Calculated properties

crystal & symmetry & case & method & remark & result \\
\hline
pristine Cu(111) & - & ordered monolayer of the thiol C6H5F9S (R-SH → RS* + ½ H2, R = 1H,1H,2H,2H-perfluorohexyl), 3.04 molecules/nm², 1 per cell & rev-vdW-DF2 & not checked against measurements & work function Φ of the uncoated substrate 5.06 eV \\
reaction Mo(EtCp)* + O* → Mo(cyclo[C(CH2CH2)CHCHCHCH])* + OH* on Mo(110) & - & - & rev-vdW-DF2 & - & length of the breaking C-H bond in the transition state 1.46 angstrom; d(H–O) at the transition state for the incipient bond 1.19 angstrom; magnitude of the imaginary vibrational wavenumber at the saddle point, slab kept rigid 1182 cm^-1; net Bader charge of the adsorbate at the transition state -2.09 e; ZPE difference between transition state and initial state -0.13 eV \\
wurtzite aluminum nitride & P6₃mc, No. 186 & C-Ti pair (C_N–Ti_Al), most stable geometry for each charge state & r²SCAN & not checked against measurements & V_rel (q = 0) 5.9 Å^3; slope of the defect formation energy versus biaxial strain in the (001) plane (tensile positive) for charge state 0 -181 meV/%; strain derivative of the defect formation energy under uniaxial tension along [100], charge state 0 -65 meV/% \\
reaction MoO₂(OH)⁺(g) → MoO₂⁺(g) + OH(g) & - & - & ωB97M-V//ωB97X-D3(BJ) & not checked against measurements & dissociation energy (T = 0 K) 4.44 eV \\